In2MoTi3 (P4/mmm) / DFT-PBEsol / K0 126 GPa
KBiF4 (I41/amd) / SevenNet-l3i5 (machine-learned potential) / K0 56 GPa
Pt2PdZrSc2 (C2/c) / DFT-PBEsol / K0 144 GPa
RbTlO2 (R-3m) / PET-OMAD-S (machine-learned potential) / K0 79 GPa
In2SbBi (I-42d) / PET-OMAD-S (machine-learned potential) / K0 36 GPa
SnAgY2 (Amm2) / DFT-HSE06 / K0 66 GPa
CdSbP (C2) / B3LYP / K0 32 GPa
Sn4GeSi3 (R3m) / DFT-PBEsol / K0 52 GPa
In3ZnBa2 (Cm) / DFT-PBEsol / K0 35 GPa
Zr3ScN (Pm-3m) / DFT-r2SCAN / K0 128 GPa
Ca6Pd2SbAu3 (Immm) / DFT-HSE06 / K0 48 GPa
Ni4Ti (I4/m) / DFT-HSE06 / K0 205 GPa
Mo3NbTaAg (Cmm2) / PET-MAD-S 1.6 (machine-learned potential) / K0 159 GPa
AlTiC (P4/nmm) / PET-MAD-S 1.6 (machine-learned potential) / K0 159 GPa
CoSrO6I (P312) / BLYP / K0 84 GPa
AuY2O2 (I4/mmm) / DFT-HSE06 / K0 89 GPa